Calculated properties

Tl2SrSe2 in R-3m / r2SCAN+rVV10 / mean in-plane effective mass of holes m_h*: 0.46 m0
LaHg2I3 in Cmcm, orthorhombic / r2SCAN+rVV10 / mean in-plane effective mass of holes m_h*: 0.19 m0
InGaS3 in Cmc21 / r2SCAN+rVV10 / mean in-plane effective mass of holes m_h*: 1.56 m0